HSE06 predicts that LaNiAl4Ge2 in R-3m, no. 166 (remark: doubtful: it includes the strain energy of another functional's geometry) has an E_form of -0.58 eV per atom.
r2SCAN+D3(BJ) gives SrLa4Pt4 in I4/m an E_form of -1.05 eV per atom.
HSE06 gives ZrSc7Si in Fmm2, no. 42 an E_form of -0.10 eV per atom.
PET-MAD-S 1.6 (machine-learned potential) predicts that CrB-type titanium monoboride has an E_form of -0.92 eV per atom. In the lab, TiB (Pnma) shows a formation enthalpy of -38.3 kcal/mol (298 K, high-temperature equilibrium).
mBEEF gives Sc5CuSe6S2 in R3m, no. 160 (remark: doubtful: it includes the strain energy of another functional's geometry) an E_form of -1.70 eV per atom.
rVV10 predicts that V4SeS7 in P3m1 has an E_form of -0.94 eV per atom.
HSE06 predicts that ScPd5Zn4 in P4/mmm, no. 123 (remark: doubtful: it includes the strain energy of another functional's geometry) has an E_form of -0.78 eV per atom.
PBEsol gives Lu2PdCu in Pmc21 an E_form of -0.59 eV per atom.
PBEsol predicts that Ti2RuAl3 in P6_3/mmc, no. 194 has an E_form of -0.47 eV per atom.
PBEsol predicts that PdAu2 in R-3m, no. 166 has an E_form of -0.05 eV per atom.
LDA predicts that Ti6Rh7Al16 in Fm-3m, no. 225 (remark: doubtful: it includes the strain energy of another functional's geometry) has an E_form of -0.74 eV per atom.
PBEsol gives Zr4NiGa in P4/mcc, no. 124 an E_form of -0.40 eV per atom.